First-principles data

low cristobalite (SiO2) / DFT-PBE / energy relative to the I4/mmm phase -7.73 meV per atom
orthorhombic tantalum oxide (Ta2O5) (Cmmm) / SevenNet-l3i5 (machine-learned potential) / energy relative to the I4/mmm phase -124.1 meV per atom
monoclinic niobium oxide (Nb2O5) (P2/m) / r²SCAN+rVV10 / energy relative to the I4/mmm phase -171.9 meV per atom
rocksalt LiCl / rev-vdW-DF2 / energy relative to the I4/mmm phase -70.98 meV per atom
cubic intermetallic NaSn2 (Fd-3m) / DFT-PBEsol / energy relative to the I4/mmm phase 156.5 meV per atom
orthorhombic barium oxide (BaO2) (Pnma) / PET-MAD-S 1.6 (machine-learned potential) / energy relative to the I4/mmm phase 33.92 meV per atom
NaAgO (I4/mmm), started as I-4m2 / DFT-PBEsol / energy relative to the I4/mmm phase 0.00 meV per atom
cubic vanadium oxide (VO2) (Fm-3m) / DFT-r2SCAN / energy relative to the I4/mmm phase 224.4 meV per atom / Poisson's ratio (Voigt–Reuss–Hill average) 0.339 / polycrystalline P-wave velocity 8.765 km s⁻¹ / transverse acoustic velocity v_T in polycrystalline form 4.322 km s⁻¹ / Θ_D (elastic) 702.0 K; vs expt.: VO2 (semiconducting (low-temperature), P21/c): Debye temperature 750 K (150 to 300 K, calorimetric, heat capacity)
orthorhombic niobium sulfide (Nb2S5) (Cmmm) / SCAN (remark: doubtful: it includes the strain energy of another functional's geometry) / energy relative to the I4/mmm phase -110.6 meV per atom
Cu (Fm-3m) / GFN1-xTB (tight binding) / energy relative to the I4/mmm phase -16.60 meV per atom
trigonal Mg2SiO4 (P-3m1) / MACE-MPA-0 (machine-learned potential) / energy relative to the I4/mmm phase -49.26 meV per atom
tetragonal rubidium copper oxide (RbCuO) (I4/mmm), I-4m2 starting geometry / MACE-MPA-0 (machine-learned potential) / energy relative to the I4/mmm phase 0.00 meV per atom
orthorhombic vanadium selenide (V2Se5) (Pbam) / LAK (remark: doubtful: it includes the strain energy of another functional's geometry) / energy relative to the I4/mmm phase -97.48 meV per atom
tetragonal copper oxide (CuO) (P4/nmm) / WC (remark: doubtful: it includes the strain energy of another functional's geometry) / energy relative to the I4/mmm phase 44.90 meV per atom
tetragonal cesium silver oxide (CsAgO) (I4/mmm), I-4m2 starting geometry / DFT-PBE / energy relative to the I4/mmm phase 0.00 meV per atom
trigonal intermetallic Fe2Ni (P-3m1) / DFT (LDA) (remark: doubtful: it includes the strain energy of another functional's geometry) / energy relative to the I4/mmm phase 67.01 meV per atom
triclinic calcium carbide (CaC2) (P-1), initial symmetry P-1, configuration 1 / DFT-r2SCAN (remark: doubtful: it includes the strain energy of another functional's geometry) / energy relative to the I4/mmm phase 0.27 meV per atom
cubic mercury chloride (HgCl) (Pm-3m) / PET-OMat-S (machine-learned potential) (remark: doubtful: it includes the strain energy of another functional's geometry) / energy relative to the I4/mmm phase 456.7 meV per atom